Computed values

According to r2SCAN+rVV10, the etch step (*O)2SiF2 + Cl(g) → (*O)SiClF2 + *O• (Cl• breaking the Si-O back bond, from the Si side; once the site has reacted with 1 HF) on amorphous SiO2 with 4.1 F/nm² (initial bond lengths at one Si site: Si–F 1.56 and 1.57 Å, Si–O 1.60 and 1.60 Å, cell area 1.45 nm²) (remark: not checked against measurements; one patch of a glass that a learned potential made; one site of one small amorphous model; the surface is metastable, as it has a lower form; without the halogen atom's spin-orbit coupling) has an adsorption energy of the reactant in the initial state, negative when bound of -0.37 eV.